Computed values

| Compound | Symmetry | Case | Method | Remark | Result |
|---|---|---|---|---|---|
| beta-Si3N4 | P63/m | B at the Si position, net charge -1 e | PBEsol | - | on-site IFC of B (softest axis) 19.2 eV/Å²; intermediate principal on-site spring constant k_mid of boron 20.5 eV/Å²; on-site force constant of B along the stiffest direction 21.5 eV/Å² |
| substitutional fluorine impurity (F_O) in amorphous In-Ga-Zn-O of composition In:Ga:Zn = 2:1:1 | - | at an O site with original bond lengths of 1.83 and 1.88 Å (Ga–O) and 2.12 Å (In–O) | r²SCAN | a learned potential made the glass; not checked against measurements; one site in one model; in a larger cell the conduction band may take its electrons | Ec − ε(+/-) -1.06 eV |
| gas-phase dissociative ionization e⁻ + Zn(OEt)2 → Zn(OEt)⁺ + OEt + 2 e⁻ | - | - | PBE0-D3(BJ)//ωB97X-D3(BJ) | not checked against measurements; a structure keeps a stray imaginary mode | minimum energy thermochemically required for the reaction at 0 K 11.49 eV |
| gas-phase reaction Ti(OtBu)4 → Ti(OH)(OtBu)3 + Me2C=CH2 | - | - | ωB97M(2)//PBE0-D3(BJ) | not checked against measurements | ΔrH(298 K) 81.8 kJ mol⁻¹ |
| rutile GeO2 | P42/mnm | interstitial P, with chemical potentials relative to the elements of 0 eV for P | r²SCAN with HSE06 band edges | a lower state may be missing; an unsure finite-size correction; not checked against measurements | formation energy at the VBM for charge state +5 -7.46 eV; formation energy at the VBM for charge state +4 -4.79 eV; formation energy at the VBM for charge state +3 -3.51 eV; defect formation energy E^f for a mid-gap Fermi level 1.93 eV |
| SiOCH, modeled as methylated amorphous SiO2 with 2.8 Si-CH3 and 1.4 OH per nm² | - | AsH3 adsorbed, in-plane cell area 1.45 nm² | r²SCAN+rVV10 | not checked against measurements; one patch of a glass that a learned potential made; the slab may have a lower form | energy change on adsorption of the intact molecule (negative if bound) -0.38 eV |
| I-for-P substitution in suspended monolayer black phosphorus | - | - | r²SCAN+rVV10 with spin–orbit coupling | such values missed their lab check | ε(0/-) − Ev 1.19 eV; Ec − ε(0/-) -0.16 eV; vacuum-aligned ε(0/-1) -4.00 eV |
| Ru(10-11) with adsorbed CHC | - | - | rev-vdW-DF2 | - | total net Bader charge summed over the adsorbate atoms -0.78 e; adsorption-induced work function change at a coverage of one adsorbate per 0.93 nm² -0.23 eV; wavenumber of the stiffest harmonic adsorbate mode 3079 cm-1 |
| gas-phase reaction WO2Et2 → WO2HEt + C2H4 | - | - | r²SCAN-D4//PBE0-D3(BJ) | not checked against measurements | ΔrH(298 K) 137.2 kJ mol⁻¹ |
| antipolar Pbca polymorph of Hf0.5Zr0.5O2 co-substituted with lanthanum (3.12% of metal sites) and scandium (3.12% of metal sites) and compensated by oxygen vacancies (1.56% of oxygen sites) | - | stress-free, Hf15Zr15LaScO63 SQS supercell, one configuration | LDA | not checked against measurements | relative energy with respect to the ferroelectric Pca2_1 phase -14.1 meV per formula unit |
| the reaction SiFCH3* → SiCH3* + F* on Si-terminated tetragonal MoSi2(112) | - | - | harmonic transition-state theory on r²SCAN+rVV10//rev-vdW-DF2 | the same calculation in rev-vdW-DF2 missed its lab check on barriers; the surface itself rearranges; a lower minimum than the products' lies just after the saddle | log10(k_rev/s⁻¹) at 300 °C, per site at unit coverages 2.1 |
| clean Si0.5Ge0.5(100)-p(2×2) with buckled dimers | - | surface Ge atom (bonded to 3 Si; level with the surface's top heavy atom) | PBEsol ΔSCF on r²SCAN+rVV10 geometries | one random arrangement of the alloy; a 3p hole stands in for the 3d one | Ge 3d5/2 core ionization energy (vacuum-level reference, calibrated using one measured peak) 33.40 eV; binding energy offset of the germanium 3d5/2 photoemission peak from the substrate's own peak -0.52 eV |
| Si-N bond scission by aqueous H2SO4 in SiF3-N(SiH3)2 (a model cluster for Si3N4) | - | with 3 extra water molecules treated explicitly, 1 mol L⁻¹ preassembled etchant, via an associative pathway | ωB97M-V/SMD//B3LYP-D4 | this method missed its lab check; ωB97M-V's Si-N barriers are far below those from measured etch rates | gas-phase electronic contribution to ΔG‡ at 25 °C -52.3 kJ mol⁻¹; continuum solvation contribution to the Gibbs energy of activation at 25 °C 46.4 kJ mol⁻¹; zero-point correction to the Gibbs free energy barrier at 25 °C -1.9 kJ mol⁻¹; thermal correction to ΔH‡ at 25 °C (ZPE not included) -1.2 kJ mol⁻¹; entropic contribution (−TΔS‡) to the Gibbs free energy of activation at 25 °C 60.5 kJ mol⁻¹ |
| reaction cyclo[CH(SiH2)CHCHCHCH]* → cyclo[CH(SiH)CHCHCHCH]* + H* on Ni/Si-terminated NiSi(010) (axes b < a < c) | - | - | rev-vdW-DF2 | - | Si-H bond length in the transition state (breaking bond) 1.78 angstrom; imaginary frequency of the transition state (magnitude, rigid slab) 343 cm-1; net charge on the adsorbate at the saddle point (Bader partitioning) -1.22 e; ΔZPE‡ (forward) -0.06 eV |
| HfZrO4 | Pc | C on O's site next to interstitial H, polar orthorhombic phase, Hf and Zr in alternate (001) planes, charge 0, spin 1/2, on the O site with 2 Hf and 1 Zr at a mean 2.11 Å, about C1 symmetry, nucleus: Zr with 6 O at 2.05 to 2.29 Å and 1 C at 2.30 Å, 2.3 Å from the atom with the most spin | PBEsol on HSE06 geometries | this charge is never the stable one | quadrupolar coupling constant of ⁹¹Zr -19.4 MHz; net unpaired spin inside the atomic Voronoi polyhedron 0.044 electrons |
| bare (111) face of copper | - | reaction [C6H5S]* + HfCp(NMe2)3 → NMe2* + [C6H5S]Hf(C5H5)(NMe2)2 (HfCp(NMe2)3 = (cyclopentadienyl)tris(dimethylamido)hafnium) at a full inhibitor layer of benzenethiol (bound by PhSH → C6H5S* + ½ H2; 5.4 per nm²), less one molecule per cell,, A = 1.48 nm², P = 10 Pa | transition-state theory on rev-vdW-DF2//r²SCAN+rVV10 | not checked against measurements; a surface atom is drawn up, over an unknown barrier; the separated products may be too high; with estimated vibrations | −kB d ln k_des/d(1/T) of the gaseous product at 250 °C 1.15 eV; log10 k_des (k_des in s⁻¹) for the gaseous product at 250 °C 7.1 |
| gas-phase reaction SiH3(NEt2) → SiH(NEt2) + H2 | - | - | ωB97M-V//PBE0-D3(BJ) | this method missed its lab check | ΔH‡ (298 K), one step 250.2 kJ mol⁻¹; Gibbs activation energy of the one-step reaction at 298 K and 1 bar 251 kJ mol⁻¹; Gibbs activation energy of the one-step reaction at 500 K and 1 bar 251 kJ mol⁻¹; Gibbs activation energy of the one-step reaction at 700 K and 1 bar 251 kJ mol⁻¹ |
| Sc-terminated ScSi(010) slab with Ge substituted at one Sc site 2.6 Å below the surface | - | axes c < a < b | RPBE on rescaled rev-vdW-DF2 geometries | the same calculation in rev-vdW-DF2 missed its lab check on pure metals; run without spin, though it may be magnetic | energy to replace one scandium atom with germanium using the elemental solids as reservoirs 2.81 eV |
| gaseous WF2(OH) | - | name: difluoro(hydroxo)tungsten | ωB97M-V//ωB97X-D3(BJ) | not checked against measurements; a ground state's spin is unsure; spin-contaminated | adiabatic ionisation energy 7.57 eV |
| isolated slab with 12 metal-atom layers built from bulk ferroelectric Pca21 HfO2 in the (011) orientation | - | polar c axis, 1 O²⁻ moved from the negative face to the positive face per 1×2 surface supercell of 74 Å² | r²SCAN+rVV10 | not checked against measurements | CN_eff (cation layer 1 from the polarization's positive face) 5.2; CN_eff (cation layer 2 from the polarization's positive face) 6.8; CN_eff (cation layer 3 from the polarization's positive face) 6.9; CN_eff (cation layer 4 from the polarization's positive face) 6.8; CN_eff (cation layer 5 from the polarization's positive face) 6.8; CN_eff (cation layer 6 from the polarization's positive face) 6.8 |
| nickel segregated at the Cu(111)∥Ru(0001) coincidence interface | - | A = 0.72 nm² per solute, coincidence lattice of 13:12 surface meshes, azimuthal rotation 16.1°, Ru strained by -2.7% and -2.7% | r²SCAN | this method missed its lab check; an idealized interface, with no sites tried inside the Ru; the conductor would break within itself first | solute-induced change in the work of separation per solute atom in the Rice-Wang model, solute on the Ru side after fracture (negative = embrittling) 0.86 eV; work of separation with solute minus that without, per area (solute on the Ru side of the fracture) 0.19 J m-2 |
| m-HfO2 (P21/c) with Zr on 75% of cation sites, layered dopant ordering in contiguous cation planes normal to the polar-phase c axis | - | unstrained Zr24Hf8O64 supercell | PBEsol | - | tr(ε^S)/3 (static, relative) 20.0; smallest principal value of εr^S (static) 16.4; middle eigenvalue of the static dielectric tensor at fixed strain 20.8; ε_max^S (static, largest principal value) 22.9 |
| the reaction COH* → CO* + H* on Ir(111) | - | - | RPBE//rev-vdW-DF2 | - | reaction barrier measured from the adsorbed reactant 1.13 eV |
| Ir on Zr's site in amorphous Ni50Zr50 | - | mean over sites | RPBE on r²SCAN geometries | not checked against measurements; a learned potential made the glass; only 1 site gave a value; sites were chosen for an easy hop of the host's atom | vacancy exchange barrier with a neighboring Zr vacancy 0.82 eV |